Al6AsN2P3 (Cm, no. 8)
functional: r2SCAN meta-GGA
E_form: -0.79 eV/atom

Nb3Mn5Co3Zn (P3m1)
functional: r2SCAN meta-GGA
remark: doubtful
magnetization M: 0.19 μB per atom

Cl6Li2Pt (Fm-3m, no. 225)
functional: SevenNet-0+D3(BJ) (machine-learned potential)
remark: without LO-TO splitting
ω_max(Γ): 381 cm-1

Fe3SiW2 (P6_3/mmc, no. 194), spins 120° order
functional: DFT (PBEsol)
magnetization M: 0.00 μB per atom

C2N2Se3 (Pnma, no. 62), on the lattice of C2N2S3
functional: r²SCAN+D3(BJ)
mean nearest-neighbor separation: 1.521 Å
mean first-shell distance at the Se site: 2.085 Å

ordered Mg0.25Cd0.25Zn0.25Hg0.25Te (Pmm2, no. 25), +2% uniaxial strain along [010]
functional: HSE06 hybrid DFT
calculated direct gap E_g,dir: 1.453 eV

MnP2Se2 (P-3m1)
functional: rMS-RPBEl
remark: doubtful: it includes the strain energy of another functional's geometry
E_form: 0.18 eV/atom

AgB2F8Ni (P-3m1, no. 164)
functional: MGGAC
degree of spin polarisation around E_F: -75.82 %
max. atomic spin moment m_s: 1.286 μ_B

ordered Hf2.5Zr0.5Se4 (P1, no. 1), -1% uniaxial strain along [001]
functional: PET-MAD-S 1.6 (machine-learned potential)
atomic volume: 22.0 Å³/atom

GeMgO6Zn4 (P3, no. 143)
functional: SevenNet-l3i5 (machine-learned potential)
atomic volume: 13.2 Å³/atom

AlSr3 (P4/mmm, no. 123)
functional: HSE06 hybrid DFT
remark: without LO-TO splitting
ω_max(Γ): 170 cm-1

sodium lanthanum titanate (R3, no. 146)
functional: HSE06 hybrid DFT
calculated electronic band gap: 3.81 eV

Ni2Ti2Zn3 (C2/m, no. 12)
functional: vdW-DF-cx
density of electronic states g(E) within roughly 0.2 eV on either side of the Fermi level: 0.644 states/eV per atom

CClN (Imm2)
functional: DFT-LDA
directional harmonic mean hole mass ⟨1/m_h*⟩⁻¹: 1.335 m_0

GaHSiSr (P3m1, no. 156), +2.4% biaxial strain in the (10-10) plane, other dimensions held
functional: r2SCAN meta-GGA
lowest q = 0 optical phonon frequency ν_opt (minus sign if imaginary): 115.0 cm-1

BaCaCdSb2 (Cmc2_1, no. 36), +2% uniaxial strain along [100]
functional: DFT (PBEsol)
remark: doubtful: the gap is so narrow that the bands may be crossed or inverted
calculated direct gap E_g,dir: 0.307 eV

Fe5Ge (Cmmm)
functional: r2SCAN meta-GGA
magnetization M: 2.17 μB per atom

Cs3Rb2CuSbAs (R3m)
functional: PET-OMat-S (machine-learned potential)
remark: without LO-TO splitting
ω_max(Γ): 231 cm-1

Cr2O5Sr (P2_1/m, no. 11)
functional: DFT (PBEsol)
magnetization M: 0.00 μB per atom

GdKSe2 (R-3m, no. 166)
functional: MACE-MPA-0 (machine-learned potential)
atomic volume: 30.4 Å³/atom

Pb3Te5Zn2 (R-3m, no. 166)
functional: PET-MAD-S 1.6 (machine-learned potential)
lowest q = 0 optical phonon frequency ν_opt (minus sign if imaginary): -46.91 cm-1

W2MoS2Se2Te2 (P3m1), +3% biaxial strain in the (0001) plane
functional: r²SCAN+D3(BJ)
atomic volume: 22.8 Å³/atom

Se5Te2Zn7 (R3m, no. 160)
functional: DFT (PBEsol)
calculated electronic band gap: 0.47 eV

Fe7Pd (Pmmm, no. 47)
functional: r2SCAN meta-GGA
remark: without LO-TO splitting
ω_max(Γ): 295 cm-1